We ran r²SCAN on BeCdSeTe (space group Cc) and found that its mean electronic dielectric constant ε∞ is 6.851 and its polarization-averaged long-wavelength refractive index is 2.617.

We ran r²SCAN on C2SnV3 (space group P63/mmc, #194) (constrained to the V3AlC2 lattice) and found that its basal-plane resistivity due to electron-phonon scattering at 300 K is 27.40 micro-ohm cm, its phonon-limited resistivity along the c axis at 300 K is 66.71 micro-ohm cm, its electron-phonon coupling strength λ is 0.663 and its mean free path of electrons at 300 K is 3.236 nm.

When P2SeVY4 (space group P2/m, #10) is calculated with r²SCAN, the avg. NN distance at the V site (6 neighbors) is 3.004 angstrom.

When H6RbRuY (space group F-43m, #216) is calculated with revTPSS (remark: doubtful), the hole conductivity effective mass (directional harmonic mean) is 5.663 m_e.

We ran r²SCAN on InMgPdTi (space group P4mm, #99) and found that its (ρλ)_c is 10.30 10⁻¹⁶ Ω m².

When BeGe2HgP4 (space group I-4, #82) is calculated with HSE, the lowest Γ-point phonon frequency excluding acoustic modes (imaginary reported as negative) is 79.02 cm⁻¹.

We ran HLE17 on Hg2MgTe5Zn2 (space group R3m, #160) and found that its average electron effective mass is 0.09 m_e.

When BaYCuS3 (space group Cmcm) is calculated with r²SCAN, the lowest Γ-point phonon frequency excluding acoustic modes (imaginary reported as negative) is 62.40 cm⁻¹, the mean electronic dielectric constant ε∞ is 6.028 and the polarization-averaged long-wavelength refractive index is 2.455.